Compound & System & Method & Remark & Result \\
\hline
SiH2Cl on Si-terminated Mo3Si(110) & - & rev-vdW-DF2 & this method missed its lab check & energy of formation from SiH4(g), HCl(g) and H2(g) -1.98 eV \\
O-site F dopant in a-InGaZnO4 & at an O site originally bonded to In at 2.06 Å, Zn at 2.16 Å, In at 2.21 Å, In at 2.24 Å, Fermi level at the conduction band minimum, against ½F2 and ½O2 & HISS & a learned potential made the glass; not checked against measurements; one site in one model & energy required to form the defect in charge state +1 -0.60 eV \\
CH3C(C)CHC(CH3)CHO/Ru(0001) & - & RPBE//rev-vdW-DF2 & the same calculation in rev-vdW-DF2 missed its lab check & energy of formation from CH4(g), H2O(g) and H2(g) 8.07 eV \\
F_i in a-In-Ga-Zn-O (In:Ga:Zn = 2:1:2) & site of a twofold-coordinated fluoride anion at charge -1, F–In distances of 2.13 and 2.32 Å, Fermi energy at the conduction band edge, with respect to ½F2 & r²SCAN & a learned potential made the glass; not checked against measurements; one site in one model & energy required to form the defect in charge state -1 -3.02 eV \\
F interstitial in amorphous In-Zn-O (In:Zn = 1:3) & site where it relaxes to a fluoride ion in the -1 charge state, d(F–Zn) = 2.09, 2.10, 2.21 Å, E_F = E_C, μ_F = ½E(F2) & HSE06 (relaxed in HSE06) & a learned potential made the glass; not checked against measurements; one site in one model & energy required to form the defect in charge state -1 -2.78 eV \\
Mo(CO)(NO)/Mo(111) & - & RPBE//rev-vdW-DF2 & the same calculation in rev-vdW-DF2 missed its lab check; some starts fell apart, so it may be short-lived & formation energy w.r.t. Mo(s) + CH4(g) + H2O(g) + NH3(g) + H2(g) 2.73 eV \\
CH3CH2CHC adsorption on Ru/Si-terminated CsCl-type RuSi(110) & - & rev-vdW-DF2 & this method missed its lab check & ΔE_form (ref. CH4(g) and H2(g)) 3.17 eV \\
substitutional N at the O site in a-InGaZnO with In:Ga:Zn = 2:1:3 & at an O site originally bonded to In at 2.05 Å, Zn at 2.16 Å, In at 2.28 Å, In at 2.29 Å, Fermi level at the conduction band minimum, against ½N2 and ½O2 & HSE06 (relaxed in HSE06) & a learned potential made the glass; not checked against measurements, and a related check on crystals missed; one site in one model & energy required to form the defect in charge state +1 5.16 eV; energy required to form the defect in charge state 0 4.80 eV; energy required to form the defect in charge state -1 4.12 eV \\
cyclo[CH(Si)CHCHCHCH] adsorbate on tetragonal MoSi2(112) with Si termination & - & RPBE//rev-vdW-DF2 & the same calculation in rev-vdW-DF2 missed its lab check & energy of formation from SiH4(g), CH4(g) and H2(g) 6.45 eV \\
Ti(CH3CH(CH3)O)(NH3) adsorbed on N/Ti-terminated TiN(100) & - & rev-vdW-DF2 & this method missed its lab check & formation energy w.r.t. Ti(s) + CH4(g) + H2O(g) + NH3(g) + H2(g) 0.52 eV \\
O interstitial in amorphous In-Ga-O (In:Ga = 2:1) & mean over sites, Fermi level at the conduction band minimum, against ½O2 & r²SCAN & a learned potential made the glass; not checked against measurements, and a related check on crystals missed & energy required to form the defect in charge state 0 0.83 eV; energy required to form the defect in charge state -2 -0.43 eV \\
substitutional F at the O site in a-InGaZnO with In:Ga:Zn = 3:1:1 & O position, pre-defect bond distances (Å): 1.86 (Ga), 2.06 (Zn), 2.34 (In), 2.48 (In), E_C − E_F = 0, ref. ½F2 and ½O2 & r²SCAN & a learned potential made the glass; not checked against measurements; one site in one model; in a larger cell the conduction band may take its electrons & energy required to form the defect in charge state -1 0.91 eV \\
CH3N(CH)CH3 on Al-terminated Al3Ti(110) & - & rev-vdW-DF2 & this method missed its lab check & energy of formation from CH4(g), NH3(g) and H2(g) 2.81 eV \\
substitutional F at the O site in a-InGaZnO with In:Ga:Zn = 1:1:2 & O site originally coordinated by two Ga (1.80, 1.88 Å) and one Zn (1.96 Å), Fermi level at the CBM, referenced to ½F2 and ½O2 & HISS & a learned potential made the glass; not checked against measurements; one site in one model & energy required to form the defect in charge state +1 0.34 eV; energy required to form the defect in charge state -1 0.66 eV \\
CHNH2(ads) on Si-terminated TiSi2(111), C54 phase & - & rev-vdW-DF2 & this method missed its lab check & energy of formation from CH4(g), NH3(g) and H2(g) 1.20 eV \\
NH2 on Rh(111) in the presence of preadsorbed Cp (1.3 × 10¹⁴ cm⁻²) & supercell area of 1.57 nm² & optB88-vdW//rev-vdW-DF2 & the same calculation in rev-vdW-DF2 missed its lab check on clean surfaces & ΔE_form (ref. NH3(g) and H2(g)) -0.40 eV \\
extra hydrogen atom in an interstitial position near the boundary between HfO2/SiO2 and the (001) face of Si0.75Ge0.25 strained to match silicon & 0.4 Å into the Si0.75Ge0.25 from interface 4, the lower (001) face of Si0.75Ge0.25 against SiO2, bonded to 2 Si at charge +1, bonded to 1 Si at charge -1, Fermi level at the VBM of Si0.75Ge0.25, against H2 molecules & HSE06 & one site in one model; its depth differs with its charge; not checked against measurements & formation energy of the -1 charge state 0.53 eV \\
one excess H2O in molecular or dissociated (2 OH) form in a-InGaZnO (In/Ga/Zn = 3/2/1) & at a site beside a void where it rests at charge 0 as two hydroxyls, with O bonded to Ga at 1.92 Å, In at 2.19 Å, In at 2.40 Å, and O bonded to In at 2.07 Å, In at 2.13 Å, Fermi level at the conduction band minimum, against water vapour & HSE06 (relaxed in HSE06) & a learned potential made the glass; not checked against measurements, and a related check on crystals missed; without dispersion; one site in one model & energy required to form the defect in charge state 0 -1.17 eV \\
F interstitial in amorphous In-Ga-O (In:Ga = 1:1) & site where it relaxes to a fluoride ion in the -1 charge state, d(F–In) = 2.22, 2.35, 2.53 Å, E_F = E_C, μ_F = ½E(F2) & HSE06 & a learned potential made the glass; not checked against measurements; one site in one model & energy required to form the defect in charge state -1 -2.70 eV \\
AlI4 on Al-terminated Al3Ta(110) & - & rev-vdW-DF2 & this method missed its lab check; a bond is so stretched that an adsorbate may be little more than its pieces; some starts fell apart, so it may be short-lived & energy of formation from Al(s), HI(g) and H2(g) -6.45 eV \\
CH3C(C)CH2/W(110) & - & r2SCAN+rVV10//rev-vdW-DF2 & the same calculation in rev-vdW-DF2 missed its lab check & ΔE_form (ref. CH4(g) and H2(g)) 2.27 eV \\
Cl interstitial in amorphous In-Zn-O (In:Zn = 5:1) & at a site where it rests at charge -1 as a chloride ion, with Cl bonded to In at 2.48 Å, Zn at 2.78 Å, In at 2.83 Å, Fermi level at the conduction band minimum, against ½Cl2 & r²SCAN & a learned potential made the glass; not checked against measurements; one site in one model & energy required to form the defect in charge state -1 -1.10 eV \\
CHCHCCCHCHC/Ir(211) & - & optB88-vdW//rev-vdW-DF2 & the same calculation in rev-vdW-DF2 missed its lab check & ΔE_form (ref. CH4(g) and H2(g)) 6.81 eV \\
ring fragment cyclo[CH(SiI2)CHCHCHCH] adsorbed on the Si-terminated NbSi2(10-12) facet & - & r2SCAN+rVV10//rev-vdW-DF2 & the same calculation in rev-vdW-DF2 missed its lab check; a bond is so stretched that an adsorbate may be little more than its pieces; some starts fell apart, so it may be short-lived & formation energy (gas-phase reference states: HI, SiH4, CH4, H2) 2.85 eV \\